Relaxed structures from a DFT study of Pt on Si's site next to interstitial O in Si (Fd-3m)

They can include metastable forms and reference structures, such as a clean host or a free molecule. Learned potentials proposed many of the starting structures, and made any amorphous part.

A periodic cell (OPtSi215), relaxed in HSE06:
217
Lattice="16.3327 0 0 0 0 16.3327 0 -16.3327 0" pbc="T T T"
Si 0.681 -15.643 0.672
Si 6.129 -15.642 0.695
Si 11.575 -15.649 0.689
Si 3.404 -12.946 0.674
Si 8.85 -12.925 0.689
Si 14.293 -12.932 0.678
Si 0.675 -10.227 0.671
Si 6.13 -10.225 0.665
Si 11.568 -10.207 0.677
Si 3.398 -7.503 0.662
Si 8.856 -7.486 0.671
Si 14.272 -7.492 0.671
Si 0.663 -4.768 0.662
Si 6.13 -4.766 0.676
Si 11.553 -4.762 0.674
Si 3.4 -2.037 0.676
Si 8.857 -2.038 0.695
Si 14.275 -2.036 0.667
Si 10.205 -14.294 2.048
Si 15.648 -14.297 2.042
Si 2.032 -11.603 2.023
Si 7.482 -11.573 2.049
Si 12.925 -11.574 2.037
Si 4.756 -8.884 2.004
Si 10.203 -8.851 2.042
Si 15.633 -8.866 2.019
Si 2.021 -6.146 2.005
Si 7.495 -6.128 2.029
Si 12.897 -6.135 2.023
Si 4.76 -3.407 2.026
Si 15.616 -3.41 2.006
Si 2.039 -0.672 2.03
Si 7.486 -0.681 2.049
Si 12.927 -0.684 2.049
Si 4.761 -14.295 2.056
Si 10.205 -3.406 2.056
Si 6.137 -7.539 3.333
Si 3.382 -4.785 3.349
Si 0.629 -2.03 3.336
Si 3.403 -15.667 3.417
Si 8.844 -15.655 3.412
Si 14.289 -15.656 3.407
Si 0.678 -12.947 3.407
Si 6.124 -12.933 3.415
Si 11.566 -12.933 3.404
Si 3.401 -10.252 3.363
Si 8.844 -10.21 3.407
Si 14.282 -10.217 3.4
Si 0.66 -7.507 3.368
Si 11.552 -7.488 3.407
Si 8.832 -4.764 3.416
Si 14.248 -4.766 3.364
Si 6.116 -2.051 3.396
Si 11.566 -2.043 3.416
Si 4.742 -6.213 4.642
Si 1.956 -3.425 4.645
Si 2.012 -8.914 4.691
Si 15.587 -6.154 4.693
Si 2.043 -14.305 4.775
Si 7.473 -14.307 4.776
Si 12.921 -14.3 4.765
Si 4.76 -11.569 4.769
Si 10.2 -11.578 4.764
Si 15.64 -11.586 4.76
Si 12.914 -8.859 4.76
Si 7.481 -8.846 4.763
Si 10.195 -6.124 4.774
Si 7.445 -3.415 4.775
Si 12.931 -3.407 4.77
Si 4.752 -0.722 4.777
Si 10.192 -0.693 4.776
Si 15.653 -0.686 4.763
Si 3.392 -7.571 6
Si 6.069 -4.89 6.017
Si 0.6 -4.776 6.003
Si 3.279 -2.099 6.022
Si 0.691 -15.674 6.139
Si 6.115 -15.676 6.143
Si 11.565 -15.661 6.131
Si 3.403 -12.935 6.129
Si 8.839 -12.935 6.131
Si 14.285 -12.944 6.126
Si 0.671 -10.224 6.112
Si 6.116 -10.194 6.132
Si 11.555 -10.214 6.126
Si 8.826 -7.476 6.139
Si 14.275 -7.496 6.112
Si 11.564 -4.763 6.129
Si 8.823 -2.052 6.144
Si 14.306 -2.052 6.132
Si 2.004 -6.169 7.23
Si 4.414 -3.758 7.234
Si 4.767 -14.294 7.493
Si 10.233 -14.267 7.491
Si 15.658 -14.301 7.485
Si 2.041 -11.568 7.482
Si 7.482 -11.56 7.485
Si 12.941 -11.558 7.481
Si 4.742 -8.82 7.477
Si 10.198 -8.841 7.485
Si 15.666 -8.833 7.469
Si 7.445 -6.111 7.492
Si 12.931 -6.126 7.482
Si 10.206 -3.399 7.493
Si 15.681 -3.426 7.478
Si 2.055 -0.722 7.493
Si 12.94 -0.685 7.486
Si 7.534 -0.632 7.522
O 5.315 -2.868 8.238
Si 14.319 -15.677 8.85
Si 0.685 -12.933 8.844
Si 6.128 -12.924 8.849
Si 3.4 -10.197 8.839
Si 8.822 -10.18 8.849
Si 14.306 -10.194 8.835
Si 11.566 -7.482 8.844
Si 0.723 -7.445 8.796
Pt 3.199 -4.957 8.801
Si 14.303 -4.767 8.839
Si 8.828 -4.743 8.85
Si 11.575 -2.039 8.849
Si 3.423 -15.671 8.85
Si 8.89 -15.61 8.87
Si 11.589 -12.91 8.85
Si 6.031 -7.398 8.862
Si 0.768 -2.135 8.863
Si 6.288 -1.881 9.069
Si 2.049 -14.302 10.196
Si 7.504 -14.262 10.221
Si 12.955 -14.29 10.204
Si 4.762 -11.559 10.201
Si 15.663 -11.557 10.198
Si 10.209 -11.544 10.204
Si 2.056 -8.81 10.188
Si 7.437 -8.8 10.198
Si 12.942 -8.835 10.198
Si 10.196 -6.117 10.196
Si 15.691 -6.11 10.188
Si 12.94 -3.404 10.201
Si 10.237 -0.663 10.221
Si 15.699 -0.729 10.199
Si 4.703 -5.981 10.291
Si 2.184 -3.458 10.3
Si 7.577 -3.371 10.312
Si 4.794 -0.591 10.31
Si 0.693 -10.184 11.547
Si 14.316 -7.473 11.547
Si 0.692 -15.664 11.561
Si 6.159 -15.583 11.635
Si 11.593 -15.636 11.576
Si 3.406 -12.929 11.558
Si 8.863 -12.906 11.576
Si 14.305 -12.92 11.562
Si 6.119 -10.195 11.565
Si 11.579 -10.194 11.561
Si 3.402 -7.461 11.588
Si 8.835 -7.474 11.56
Si 0.703 -4.763 11.59
Si 11.57 -4.761 11.558
Si 6.152 -4.718 11.626
Si 3.447 -2.01 11.63
Si 8.919 -2.008 11.637
Si 14.303 -2.047 11.565
Si 10.219 -14.28 12.934
Si 15.66 -14.293 12.916
Si 2.043 -11.56 12.908
Si 7.49 -11.551 12.928
Si 12.933 -11.566 12.921
Si 4.765 -8.842 12.934
Si 10.206 -8.839 12.915
Si 15.656 -8.844 12.918
Si 7.498 -6.12 12.949
Si 12.939 -6.124 12.908
Si 15.655 -3.401 12.936
Si 12.948 -0.677 12.929
Si 4.767 -14.251 12.96
Si 2.036 -6.13 12.962
Si 4.789 -3.377 12.988
Si 10.25 -3.399 12.961
Si 2.046 -0.666 12.952
Si 7.508 -0.659 12.961
Si 3.411 -15.638 14.3
Si 8.865 -15.634 14.313
Si 14.301 -15.645 14.288
Si 0.686 -12.926 14.272
Si 6.135 -12.907 14.304
Si 11.577 -12.922 14.293
Si 3.401 -10.213 14.283
Si 8.854 -10.198 14.287
Si 14.293 -10.206 14.279
Si 0.671 -7.496 14.3
Si 6.129 -7.485 14.294
Si 11.573 -7.481 14.271
Si 3.406 -4.76 14.305
Si 8.86 -4.755 14.299
Si 14.285 -4.765 14.285
Si 0.681 -2.037 14.295
Si 6.15 -2.017 14.329
Si 11.593 -2.032 14.305
Si 2.039 -14.285 15.643
Si 15.649 -11.577 15.636
Si 2.034 -8.864 15.645
Si 12.922 -8.85 15.636
Si 10.214 -6.127 15.641
Si 15.635 -6.133 15.645
Si 7.489 -14.279 15.663
Si 12.933 -14.292 15.652
Si 4.761 -11.571 15.652
Si 10.207 -11.566 15.652
Si 7.49 -8.848 15.651
Si 4.766 -6.129 15.654
Si 2.037 -3.401 15.655
Si 7.503 -3.398 15.667
Si 12.929 -3.406 15.654
Si 4.768 -0.664 15.667
Si 10.22 -0.677 15.663
Si 15.651 -0.677 15.652

A periodic cell (OPtSi215, charge +1, net moment 1 μB), relaxed in HSE06:
217
Lattice="16.3327 0 0 0 0 16.3327 0 -16.3327 0" pbc="T T T"
Si 0.681 -15.648 0.674
Si 6.126 -15.648 0.687
Si 11.574 -15.649 0.688
Si 3.403 -12.942 0.676
Si 8.85 -12.925 0.688
Si 14.292 -12.932 0.678
Si 0.676 -10.222 0.673
Si 6.128 -10.22 0.667
Si 11.567 -10.208 0.678
Si 3.398 -7.501 0.662
Si 8.851 -7.486 0.673
Si 14.278 -7.491 0.673
Si 0.665 -4.769 0.662
Si 6.127 -4.767 0.674
Si 11.557 -4.764 0.676
Si 3.4 -2.04 0.674
Si 8.852 -2.04 0.688
Si 14.279 -2.038 0.668
Si 10.206 -14.293 2.046
Si 15.649 -14.297 2.039
Si 2.032 -11.591 2.03
Si 7.483 -11.571 2.046
Si 12.925 -11.574 2.037
Si 4.755 -8.878 2.008
Si 10.202 -8.851 2.039
Si 15.637 -8.862 2.025
Si 2.023 -6.144 2.007
Si 7.49 -6.127 2.031
Si 12.908 -6.134 2.03
Si 4.759 -3.408 2.025
Si 15.622 -3.412 2.008
Si 2.04 -0.677 2.031
Si 7.484 -0.682 2.045
Si 12.929 -0.684 2.046
Si 4.761 -14.297 2.05
Si 10.202 -3.405 2.05
Si 6.134 -7.537 3.341
Si 0.63 -2.033 3.341
Si 3.402 -15.667 3.413
Si 8.844 -15.656 3.407
Si 14.289 -15.655 3.405
Si 0.678 -12.944 3.403
Si 6.124 -12.935 3.407
Si 11.567 -12.933 3.403
Si 3.403 -10.236 3.378
Si 8.845 -10.21 3.404
Si 14.283 -10.216 3.399
Si 0.666 -7.501 3.376
Si 11.555 -7.489 3.403
Si 3.384 -4.783 3.351
Si 8.833 -4.765 3.413
Si 14.264 -4.764 3.379
Si 6.115 -2.052 3.394
Si 11.565 -2.043 3.407
Si 2.012 -8.893 4.719
Si 4.74 -6.205 4.652
Si 15.608 -6.155 4.72
Si 1.962 -3.427 4.653
Si 2.043 -14.302 4.769
Si 7.476 -14.305 4.769
Si 12.923 -14.299 4.763
Si 4.761 -11.574 4.763
Si 10.201 -11.577 4.763
Si 15.641 -11.585 4.757
Si 12.915 -8.858 4.757
Si 7.482 -8.848 4.762
Si 10.198 -6.124 4.769
Si 7.453 -3.407 4.773
Si 12.926 -3.406 4.764
Si 4.76 -0.715 4.774
Si 10.195 -0.691 4.769
Si 15.652 -0.685 4.762
Si 3.409 -7.548 6.044
Si 6.088 -4.896 6.018
Si 0.621 -4.759 6.046
Si 3.271 -2.08 6.02
Si 0.685 -15.664 6.132
Si 6.119 -15.669 6.141
Si 11.564 -15.658 6.127
Si 3.403 -12.936 6.125
Si 8.842 -12.936 6.127
Si 14.285 -12.941 6.124
Si 0.671 -10.226 6.116
Si 6.123 -10.209 6.122
Si 11.559 -10.214 6.124
Si 8.835 -7.481 6.131
Si 14.273 -7.496 6.116
Si 11.564 -4.764 6.125
Si 8.83 -2.048 6.141
Si 14.291 -2.044 6.123
Si 4.459 -3.71 7.223
Si 1.981 -6.19 7.32
Si 4.768 -14.29 7.488
Si 10.235 -14.265 7.488
Si 15.655 -14.298 7.484
Si 2.039 -11.575 7.481
Si 7.485 -11.567 7.484
Si 12.939 -11.56 7.48
Si 4.75 -8.848 7.477
Si 10.202 -8.845 7.484
Si 15.65 -8.85 7.467
Si 7.464 -6.115 7.491
Si 12.925 -6.128 7.481
Si 10.209 -3.398 7.488
Si 15.652 -3.417 7.478
Si 2.052 -0.703 7.491
Si 12.933 -0.682 7.484
Si 7.546 -0.62 7.513
O 5.325 -2.845 8.262
Si 3.425 -15.662 8.85
Si 14.306 -15.666 8.844
Si 0.682 -12.935 8.844
Si 6.13 -12.927 8.849
Si 11.588 -12.911 8.85
Si 3.399 -10.211 8.84
Si 8.833 -10.193 8.844
Si 14.297 -10.202 8.843
Si 0.687 -7.48 8.829
Si 11.565 -7.485 8.844
Si 6.075 -7.448 8.837
Pt 3.242 -4.921 8.815
Si 14.289 -4.768 8.84
Si 8.838 -4.742 8.849
Si 0.718 -2.092 8.838
Si 11.573 -2.037 8.849
Si 8.895 -15.605 8.871
Si 6.315 -1.852 9.076
Si 2.048 -14.299 10.197
Si 7.504 -14.263 10.221
Si 12.949 -14.288 10.207
Si 4.763 -11.568 10.203
Si 10.211 -11.55 10.207
Si 15.658 -11.565 10.201
Si 2.047 -8.839 10.194
Si 7.46 -8.824 10.207
Si 12.935 -8.841 10.201
Si 10.2 -6.119 10.197
Si 15.661 -6.119 10.194
Si 12.932 -3.403 10.203
Si 10.237 -0.663 10.221
Si 15.675 -0.706 10.207
Si 4.742 -6.066 10.257
Si 2.1 -3.421 10.261
Si 7.591 -3.363 10.305
Si 4.803 -0.576 10.305
Si 0.689 -15.658 11.56
Si 6.161 -15.576 11.641
Si 11.591 -15.637 11.577
Si 3.405 -12.931 11.562
Si 8.862 -12.908 11.577
Si 14.301 -12.924 11.565
Si 0.683 -10.2 11.558
Si 6.12 -10.203 11.565
Si 11.576 -10.198 11.565
Si 3.386 -7.476 11.576
Si 8.841 -7.477 11.56
Si 14.3 -7.483 11.557
Si 0.69 -4.78 11.578
Si 11.568 -4.762 11.562
Si 6.144 -4.714 11.589
Si 3.452 -2.02 11.592
Si 8.924 -2.006 11.642
Si 14.296 -2.047 11.565
Si 10.217 -14.282 12.935
Si 15.658 -14.292 12.921
Si 2.042 -11.567 12.915
Si 7.49 -11.555 12.933
Si 12.932 -11.567 12.925
Si 4.769 -8.846 12.929
Si 10.207 -8.841 12.921
Si 15.652 -8.848 12.921
Si 7.489 -6.124 12.931
Si 12.932 -6.125 12.915
Si 15.653 -3.398 12.93
Si 2.042 -0.677 12.933
Si 12.944 -0.677 12.933
Si 4.767 -14.25 12.965
Si 2.037 -6.129 12.952
Si 4.777 -3.389 12.964
Si 10.25 -3.4 12.965
Si 7.507 -0.66 12.96
Si 3.411 -15.647 14.292
Si 8.863 -15.636 14.313
Si 14.3 -15.648 14.289
Si 0.684 -12.929 14.279
Si 6.133 -12.907 14.309
Si 11.575 -12.924 14.294
Si 3.398 -10.212 14.282
Si 8.852 -10.199 14.289
Si 14.291 -10.208 14.284
Si 0.67 -7.496 14.295
Si 6.125 -7.483 14.289
Si 11.57 -7.483 14.279
Si 3.404 -4.762 14.299
Si 8.851 -4.756 14.291
Si 14.287 -4.769 14.282
Si 0.684 -2.041 14.289
Si 6.142 -2.025 14.311
Si 11.593 -2.033 14.31
Si 2.039 -14.291 15.643
Si 15.649 -11.576 15.642
Si 2.034 -8.861 15.643
Si 12.924 -8.85 15.641
Si 7.487 -8.846 15.649
Si 10.208 -6.128 15.642
Si 15.639 -6.132 15.643
Si 15.653 -0.68 15.65
Si 7.489 -14.281 15.664
Si 12.932 -14.292 15.652
Si 4.761 -11.567 15.653
Si 10.207 -11.567 15.652
Si 4.764 -6.129 15.651
Si 2.038 -3.403 15.651
Si 7.494 -3.401 15.659
Si 12.933 -3.406 15.654
Si 4.766 -0.672 15.659
Si 10.218 -0.678 15.664

A periodic cell (OPtSi215, charge -1, net moment 1 μB), relaxed in HSE06:
217
Lattice="16.3327 0 0 0 0 16.3327 0 -16.3327 0" pbc="T T T"
Si 6.124 -15.652 0.692
Si 11.572 -15.65 0.689
Si 0.68 -15.643 0.674
Si 3.404 -12.946 0.679
Si 8.849 -12.928 0.689
Si 14.293 -12.93 0.678
Si 0.678 -10.219 0.669
Si 6.131 -10.227 0.665
Si 11.569 -10.207 0.677
Si 3.399 -7.501 0.659
Si 8.856 -7.487 0.672
Si 14.28 -7.489 0.669
Si 0.665 -4.768 0.66
Si 6.126 -4.768 0.674
Si 11.552 -4.763 0.679
Si 3.399 -2.041 0.674
Si 8.848 -2.043 0.693
Si 14.273 -2.036 0.667
Si 10.203 -14.296 2.049
Si 15.648 -14.295 2.043
Si 2.033 -11.597 2.022
Si 7.482 -11.576 2.049
Si 12.926 -11.574 2.038
Si 4.757 -8.884 2.003
Si 10.204 -8.852 2.042
Si 15.639 -8.86 2.021
Si 2.022 -6.144 2.006
Si 7.493 -6.129 2.029
Si 12.903 -6.133 2.023
Si 4.756 -3.411 2.028
Si 15.617 -3.41 2.005
Si 2.038 -0.675 2.03
Si 4.758 -14.302 2.056
Si 10.198 -3.409 2.056
Si 7.478 -0.689 2.052
Si 12.924 -0.685 2.05
Si 6.135 -7.539 3.335
Si 0.63 -2.034 3.338
Si 3.403 -15.672 3.42
Si 8.84 -15.66 3.411
Si 14.288 -15.656 3.408
Si 0.679 -12.943 3.406
Si 6.123 -12.939 3.413
Si 11.566 -12.934 3.404
Si 3.4 -10.25 3.365
Si 8.844 -10.212 3.407
Si 14.285 -10.214 3.398
Si 0.664 -7.503 3.375
Si 11.557 -7.488 3.405
Si 3.381 -4.786 3.357
Si 8.828 -4.764 3.419
Si 14.252 -4.767 3.367
Si 6.11 -2.057 3.405
Si 11.561 -2.045 3.414
Si 4.742 -6.219 4.649
Si 2.021 -8.908 4.698
Si 15.595 -6.145 4.702
Si 1.952 -3.426 4.653
Si 2.041 -14.303 4.772
Si 7.47 -14.314 4.777
Si 12.92 -14.3 4.766
Si 4.761 -11.572 4.767
Si 10.2 -11.579 4.765
Si 15.643 -11.581 4.761
Si 12.919 -8.857 4.761
Si 7.481 -8.849 4.762
Si 10.197 -6.126 4.772
Si 7.437 -3.427 4.786
Si 12.929 -3.406 4.768
Si 4.74 -0.731 4.787
Si 10.186 -0.697 4.777
Si 15.652 -0.686 4.763
Si 3.386 -7.56 6.019
Si 6.054 -4.891 6.035
Si 0.615 -4.785 6.025
Si 3.279 -2.114 6.04
Si 0.689 -15.671 6.138
Si 6.111 -15.682 6.146
Si 11.561 -15.663 6.129
Si 3.403 -12.936 6.128
Si 8.838 -12.939 6.128
Si 14.286 -12.94 6.124
Si 0.674 -10.219 6.113
Si 6.116 -10.199 6.131
Si 11.56 -10.213 6.124
Si 8.83 -7.478 6.137
Si 14.282 -7.493 6.113
Si 11.564 -4.764 6.129
Si 8.817 -2.056 6.146
Si 14.304 -2.053 6.133
Si 2.05 -6.128 7.267
Si 4.39 -3.783 7.263
Si 4.764 -14.297 7.493
Si 10.234 -14.266 7.491
Si 15.654 -14.298 7.484
Si 2.043 -11.566 7.483
Si 7.484 -11.565 7.484
Si 12.946 -11.554 7.482
Si 4.752 -8.821 7.479
Si 10.202 -8.845 7.484
Si 15.679 -8.821 7.476
Si 7.444 -6.125 7.492
Si 12.934 -6.124 7.483
Si 10.203 -3.402 7.493
Si 15.683 -3.416 7.481
Si 2.042 -0.723 7.494
Si 12.936 -0.684 7.485
Si 7.533 -0.633 7.53
O 5.332 -2.856 8.2
Si 3.417 -15.674 8.848
Si 14.294 -15.654 8.85
Si 0.684 -12.932 8.843
Si 6.127 -12.926 8.848
Si 11.591 -12.908 8.849
Si 3.404 -10.195 8.837
Si 8.844 -10.204 8.849
Si 14.313 -10.187 8.834
Si 11.568 -7.482 8.842
Si 0.742 -7.427 8.795
Pt 3.211 -4.934 8.849
Si 14.306 -4.763 8.838
Si 8.824 -4.749 8.847
Si 11.573 -2.04 8.849
Si 8.891 -15.609 8.871
Si 6.082 -7.451 8.879
Si 0.715 -2.083 8.883
Si 6.281 -1.888 9.071
Si 2.046 -14.303 10.197
Si 7.501 -14.265 10.222
Si 12.944 -14.279 10.206
Si 4.763 -11.56 10.202
Si 10.219 -11.554 10.206
Si 15.665 -11.554 10.199
Si 2.064 -8.803 10.19
Si 7.474 -8.836 10.196
Si 12.945 -8.833 10.199
Si 10.196 -6.12 10.196
Si 15.698 -6.101 10.19
Si 4.752 -6.039 10.231
Si 2.123 -3.402 10.249
Si 12.94 -3.403 10.202
Si 10.234 -0.666 10.222
Si 15.661 -0.691 10.197
Si 7.568 -3.385 10.313
Si 4.781 -0.6 10.311
Si 0.699 -10.18 11.544
Si 14.321 -7.467 11.543
Si 0.684 -15.658 11.564
Si 6.152 -15.589 11.63
Si 11.589 -15.636 11.577
Si 3.405 -12.93 11.558
Si 8.863 -12.91 11.577
Si 14.304 -12.916 11.562
Si 6.126 -10.201 11.566
Si 11.583 -10.194 11.562
Si 3.433 -7.46 11.571
Si 8.84 -7.482 11.562
Si 6.145 -4.755 11.605
Si 11.57 -4.761 11.558
Si 0.703 -4.732 11.576
Si 3.411 -2.013 11.615
Si 8.912 -2.015 11.632
Si 14.297 -2.039 11.567
Si 10.215 -14.284 12.936
Si 15.659 -14.287 12.919
Si 2.044 -11.559 12.909
Si 7.489 -11.557 12.932
Si 12.935 -11.564 12.924
Si 4.765 -8.847 12.932
Si 10.211 -8.839 12.918
Si 15.659 -8.84 12.915
Si 2.045 -6.12 12.926
Si 7.501 -6.12 12.946
Si 12.941 -6.123 12.909
Si 4.777 -3.389 12.95
Si 15.649 -3.401 12.936
Si 12.942 -0.677 12.933
Si 4.765 -14.254 12.96
Si 10.246 -3.402 12.961
Si 2.044 -0.66 12.952
Si 7.502 -0.665 12.957
Si 3.405 -15.636 14.303
Si 8.859 -15.64 14.312
Si 14.299 -15.644 14.288
Si 0.686 -12.922 14.275
Si 6.134 -12.912 14.306
Si 11.576 -12.923 14.293
Si 3.407 -10.216 14.285
Si 8.855 -10.2 14.287
Si 14.297 -10.202 14.279
Si 0.683 -7.484 14.281
Si 6.131 -7.488 14.29
Si 11.577 -7.481 14.274
Si 3.405 -4.761 14.29
Si 8.861 -4.762 14.3
Si 14.281 -4.759 14.287
Si 0.677 -2.034 14.292
Si 6.135 -2.032 14.307
Si 11.587 -2.033 14.307
Si 2.039 -14.282 15.647
Si 15.65 -11.572 15.639
Si 2.036 -8.858 15.636
Si 12.927 -8.849 15.638
Si 4.764 -6.129 15.646
Si 10.216 -6.128 15.644
Si 15.641 -6.131 15.636
Si 2.038 -3.402 15.647
Si 7.486 -14.286 15.665
Si 12.932 -14.292 15.653
Si 4.76 -11.575 15.655
Si 10.208 -11.567 15.652
Si 7.489 -8.849 15.651
Si 7.495 -3.402 15.658
Si 12.923 -3.406 15.657
Si 4.765 -0.672 15.658
Si 10.213 -0.68 15.666
Si 15.65 -0.677 15.653
